We ran r²SCAN+rVV10 on the P21/c monoclinic phase of ZrO<sub>2</sub> with Y dopants on 6.25% of cation sites and Ta co-dopants on 6.25% (lattice-matched to the polar phase's (001) plane under -2% biaxial strain, own minimum-energy orientation, cation disorder from a single Zr<sub>28</sub>Y<sub>2</sub>Ta<sub>2</sub>O<sub>64</sub> SQS) and found that its mean atomic charge of Y from Bader analysis is 2.23 e, its mean atomic charge of Zr from Bader analysis is 2.68 e, its mean atomic charge of Ta from Bader analysis is 3.03 e and its mean atomic charge of O from Bader analysis is -1.34 e. When gaseous WF5(OH) (name: pentafluoro(hydroxo)tungsten) is calculated with ωB97X-D3(BJ), the center–ligand internuclear distance R(W–F) is 1.846 Å, the internuclear separation R(W–O) is 1.832 Å, the min ∠F-W-F is 87 °, the largest fluorine–tungsten–fluorine bond angle is 179 °, the narrowest F–W–O angle is 89 ° and the largest F–W–O bond angle is 175 °. When Ca<sub>2</sub>Pt<sub>2</sub>Cd (Immm, orthorhombic) (structure optimized with r2SCAN, axes chosen so that c > b > a) is calculated with r²SCAN + spin-orbit coupling + Boltzmann transport with a constant relaxation time (remark: the same calculation in r2SCAN missed its lab check on Hall coefficients for a constant mean free path), the low-field Hall coefficient R<sub>0</sub> for H ∥ a at T = 295 K is -1.50 ×10⁻¹⁰ m³/C, the ordinary Hall coefficient for B ∥ b and ω<sub>cτ</sub> ≪ 1 at 295 K (R<sub>H</sub> < 0 for electrons) is -1.70 ×10⁻¹⁰ m³/C, the weak-field ordinary Hall constant at 295 K for a c-axis field (positive if hole-like) is -2.05 ×10⁻¹⁰ m³/C and the directional mean of the ordinary Hall coefficient for ω<sub>cτ</sub> ≪ 1 at 295 K (R<sub>H</sub> < 0 for electrons) is -1.75 ×10⁻¹⁰ m³/C. When t-BaTiO<sub>3</sub>(001) (space group P4mm) between TiC(001) electrodes in short circuit (16 cation planes thick, ending in TiO2 below and BaO above, rock-salt TiC strained to fit the film, abrupt single-domain model, polarized away from the top interface, at the interface that the polarization points toward) is calculated with r²SCAN+rVV10 (remark: not checked against measurements; the electrode is strained by up to 8.2%), the areal number density of titanium–titanium contacts between film and electrode is 25.4 per nm², the shortest interatomic distance between titanium in the film and titanium in the electrode is 2.89 Å and the ⟨d⟩ of Ti(film)–Ti(electrode) contacts is 2.90 Å. When an O atom (bonded to 2 Ga and 1 Zn at 1.85 to 1.91 Å) in low-density a-InGaZnO<sub>4</sub> (ρ = 4.75 g/cm³) (quenched structure 6, no defects) is calculated with r²SCAN with semicore states (remark: such values missed their lab check; a learned potential made the glass), the NQCC C_Q for ¹⁷O is 5.97 MHz. We ran r2SCAN meta-GGA on Cr substituting for Ga in GaP and found that its μ_Cr in the PAW sphere at defect charge state q = -1 is 3.11 μB and its μ_Cr in the PAW sphere at defect charge state q = -2 is 3.36 μB. When RuO4 adsorbed on a full inhibitor layer of pivalic acid (bound by tBuCOOH + OH* → C5H9O2* + H2O; 2.8 per nm²) on amorphous SiO<sub>2</sub> with 4.1×10¹⁴ OH/cm² (1.45 nm² supercell) is calculated with r²SCAN+rVV10 (remark: one patch of a glass that a learned potential made; the slab has a lower form), the shortest ruthenium–oxygen distance, from the molecule to an inhibitor is 3.32 Å, the Δz of the precursor's Ru from the undisturbed layer's top heavy atom, positive above it is -2.0 Å and the sum of the Bader net atomic charges over the adsorbed molecule is -0.06 e. When acidic Ga–O hydrolysis (cluster: Ga(OH)<sub>2</sub>(H<sub>2</sub>O)-OGa(OH)<sub>2</sub>(H<sub>2</sub>O), model for: Ga<sub>2</sub>O<sub>3</sub>, etchant: aq. H<sub>3</sub>O⁺) (3 additional explicit water molecules, 1 M etchant, hydrolysis) is calculated with PBE0-D3(BJ)/SMD//B3LYP-D4 (remark: this method missed its lab check; the change with temperature is unreliable; the metal has fewer neighbors than in many solids, so may react far more easily than its film; the metal may hold too few waters; ωB97M-V's barriers on metals are below measured ones; forms with a further bridge, which can be much lower, were left out), the log10 of the per-bond transition state theory rate in s⁻¹ at 80 °C in 1 M etchant is 8.4 and the log10 of the per-bond transition state theory rate in s⁻¹ at 160 °C in 1 M etchant is 6.9. We ran PBEsol on r²SCAN geometries on Mo on Ru's site at the top of the slip by [001] on (110) in RuAl (Pm-3m) (remark: not checked against measurements; the straight path's top, though a path that relaxes sideways is lower) and found that its E<sub>seg</sub> at the site nearest the fault plane, negative for binding is -0.421 eV. We ran PBE0-D3(BJ)//ωB97X-D3(BJ) on the gas-phase dissociation GeH2(NH2) → GeH(NH2) + H (remark: not checked against measurements) and found that its D_0 is 1.72 eV. We ran DFT-LDA on parallel-stacked bilayer InSe switched from AbbA BccB to AbbA CaaC by interlayer sliding (biaxial strain ε = -4%, site order: bottom to top, uppercase = anion) (remark: not checked against measurements) and found that its second-order 2D elastic constant C<sub>11</sub> of a single sheet is 73.2 N/m and its second-order 2D elastic constant C<sub>12</sub> of a single sheet is 26.1 N/m. When H_i defect in amorphous In-Ga oxide, cation ratio In:Ga = 3:1 (averaged over samples, Fermi level at E<sub>C</sub>, chemical potential from ½H<sub>2</sub>) is calculated with r2SCAN meta-GGA (remark: a learned potential made the glass; not checked against measurements), the lowest defect formation energy over all sites, charge state +1 is -1.48 eV and the defect formation energy at the lowest-energy site (q = -1, only the hydride counted for q = -1) is 1.22 eV. We ran PBEsol + Boltzmann transport with a constant mean free path on Ca<sub>5</sub>Pt<sub>2</sub> (C2/c, monoclinic) (relaxed using the r2SCAN functional, b the shortest axis and a the longest) (remark: the same calculation in r2SCAN missed its lab check) and found that its directional mean of the ordinary Hall coefficient for ω<sub>cτ</sub> ≪ 1 at 295 K (R<sub>H</sub> < 0 for electrons) is -4.75 ×10⁻¹⁰ m³/C. When the etch step *MoF2 + *F → MoF3(g) (the Mo is an adatom, and takes F from the terrace) on Mo(110) with 3.6 F per nm² on its terrace (1.12 nm² cell) is calculated with r²SCAN+rVV10 (remark: not checked against measurements; the open-shell product is less sure), the energy of reaction with the products at infinite separation is 4.89 eV. When the reaction HfCp(NMe2)3 → C11H22HfN3* + H* (by C-H scission; HfCp(NMe2)3 = (cyclopentadienyl)tris(dimethylamido)hafnium) at a full inhibitor layer of ethanol (bound by EtOH → C2H5O* + ½ H2; 5.7 per nm²) on clean (0001) facet of Ru (1.57 nm² supercell) is calculated with r²SCAN+rVV10 (remark: not checked against measurements; an unconfirmed saddle; the inhibitors move aside, over an unknown barrier), the apparent activation energy relative to the separated reactants is 0.93 eV, the barrier height measured from the adsorbed state is 1.57 eV and the change in transition-state energy due to the inhibitor (inhibited − uninhibited, most favorable site on each) is 3.98 eV. We ran one-shot HSE06 on r²SCAN+rVV10 orbitals and geometries on a free-standing (001) film of 6 cation layers cut from monoclinic (P21/c) HfO2 (2×1 cell, bare, doped with 1 La for Hf and 1 interstitial H per 53 Å² cell, dopants in the outermost cation layer) (remark: not checked against measurements; the k-mesh can miss a band edge) and found that its ionisation energy I for the face near the dopant sites is 7.07 eV, its ionisation energy of the far face is 8.16 eV, its dopant-side electron affinity is 1.68 eV, its electron affinity χ on the far side of the film is 2.77 eV and its theoretical bandgap (counting any surface states) is 5.39 eV. When antipolar orthorhombic (Pbca) Hf0.5Zr0.5O2 with Bi on 18.8% of the cation sites and compensating vacancies on 4.69% of the O sites (stress-free, one quasi-random Hf13Zr13Bi6O61 cell) is calculated with HSE06 on r²SCAN+rVV10 geometries (remark: not checked against measurements), the theoretical bandgap (counting any defect levels) is 3.31 eV. When a single Sb adatom on Cu(111) is calculated with r²SCAN+rVV10 (remark: not checked against measurements), the energy change on adsorbing an isolated atom on the surface (negative if bound) is -3.307 eV. When a defect pair of interstitial O and interstitial O in alpha-Al<sub>2</sub>O<sub>3</sub> (R-3c, rhombohedral) (charge 0, atom: O with 1 O at 1.38 Å and 2 Al at 1.75 to 1.80 Å, part of the defect) is calculated with r²SCAN ΔSCF (remark: such values missed their lab check), the O 1s core-level binding energy shift from the defect-free crystal is 1.59 eV, the initial-state O 1s binding-energy shift with respect to the pristine crystal is 1.41 eV and the final-state contribution to the O 1s core-level shift relative to the perfect crystal is 0.18 eV. When the gas-phase dissociative electron attachment e⁻ + MoEtCl → MoCl⁻ + C2H5 is calculated with B2GP-PLYP-D3(BJ)//ωB97X-D3(BJ) (remark: not checked against measurements; a ground state's spin is unsure), the 0 K thermochemical limit for the reaction is 1.45 eV. When the reaction SiMe3(NMe2) → SiMe3* + NMe2* (SiMe3(NMe2) = (dimethylamino)trimethylsilane) on bare tetragonal W2N(001), of the β-Mo2N type (lateral cell area 1.46 nm², under 10 Pa of gas) is calculated with transition-state theory on r²SCAN+rVV10 (remark: this method missed its lab check on sticking probabilities; a lower path may exist; a structure isn't fully relaxed; the product can fall back, so it assumes a further step that takes 1 s; the slab has a lower form; with estimated vibrations), the log10 of the site-normalised net rate (s⁻¹) at 150 °C, parallel reactions not considered is 2.1, the log10 of the site-normalised net rate (s⁻¹) at 250 °C, parallel reactions not considered is 1.4, the log10 of the site-normalised net rate (s⁻¹) at 350 °C, parallel reactions not considered is -0.9 and the log10 of the site-normalised net rate (s⁻¹) at 450 °C, parallel reactions not considered is -3.1. We ran B3LYP-D4/C-PCM on the second transition state in the aqueous cleavage of the Si-O bond of Si(OH)3-OTi(OH)3 (a cluster model of a silicate of Ti) by OH⁻ (3 further explicit waters, etchant at 1 mol/L, associative path; at this point: Si-O breaks) and found that its Si–O(leaving group) distance is 2.147 Å and its magnitude of the unstable-mode frequency is 148 cm^-1. When CO on an otherwise clean Pt(111) surface (adsorbed as the whole molecule, 0.94 per square nanometre) is calculated with r²SCAN+rVV10 (remark: this method missed its lab check), the adsorption energy (negative if bound) is -2.11 eV. When 1,3-dimethylimidazol-2-ylidene adsorbed on hydroxylated anatase TiO2(001), with 4.7 terminal OH per nm² (coverage 0.78 per nm², intact) is calculated with rev-vdW-DF2//r²SCAN+rVV10 (remark: not checked against measurements; the real surface's reconstruction is left out; at best metastable, as a reacted form is lower in r2SCAN+rVV10), the adsorption energy (negative if bound) is -1.31 eV.